Task: estimate the PBEsol result for Fe2CoPd2Ni3 (space group C2/m, monoclinic) (+1.6% biaxial strain in the (010) plane) (remark: doubtful).
Answer: mean in-plane stress, positive in tension 6.667 GPa

Task: estimate the PBE result for Y9V8Fe2Ge10 (space group Immm, orthorhombic).
Answer: net magnetic moment 0.01 μB/atom